Computed values

DFT-HSE06 predicts that tetragonal Al9NiRu2Ta4 (#99) has a c33 of 228.9 GPa, a c44 of 93.82 GPa, a Poisson's ratio νH in the Hill approximation of 0.302, a polycrystalline longitudinal sound velocity of 5.632 km s⁻¹, a polycrystalline transverse sound velocity of 3.001 km s⁻¹ and an elastic Debye temperature θD of 403.8 K. DFT-HSE06 predicts that TaNb3P8 (P1) (+3.6% biaxial strain in the (001) plane, other dimensions held) has a theoretical band-gap energy of 0.0 eV. DFT-PBEsol gives BaSr4Mg4 (I4/mmm) a compression modulus of 18 GPa. PET-OMat-S (machine-learned potential) predicts that orthorhombic Ge2SnSeTe2 (#71) has a V/N of 27 A^3/atom. DFT-PBEsol gives tetragonal Fe4Pd3Pt (#139) ((100)-layered antiferromagnetic order) a density of states within about 0.4 eV of the Fermi energy of 1.689 states/eV per atom, a maximum spin magnetic moment on a single atom of 2.720 μ_B and an energy difference E − E(FM start) of 290.4 meV per Fe atom. DFT-HSE06 gives tetragonal In3Pu (#123) (biaxial ε∥ = +1.6%, (001) plane) (remark: not the ground state) a total magnetic moment per atom of 0.0 Bohr magnetons per atom. DFT-PBEsol predicts that SiGe (P63mc) has a theoretical direct gap Eg,dir of 0.668 eV. DFT-HSE06 predicts that CuBeSe2 (I-42d) (-1% uniaxial strain along [110]) has a theoretical band-gap energy of 0.0 eV. WC gives orthorhombic AlInPSb (#47) (lattice parameters set to InGaPSb values) a density of states within about 0.2 eV of the Fermi energy of 0.502 states/eV per atom. MACE-MPA-0 (machine-learned potential) gives rhombohedral Si5C2Ge3 (#160) (+2.25% [11-20]/[1-100] shear strain) a ΔE vs. the undeformed cell of 0.624 meV atom⁻¹ and a shear stress of 0.532 GPa. DFT-HSE06 gives tetragonal MnIr (#123) (+3.6% [110]/[001] shear strain) a theoretical band-gap energy of 0.0 eV. EAM (force field) gives orthorhombic AgPt6Zr (#65) (ordered Cmmm structure) a V/N of 16 A^3/atom.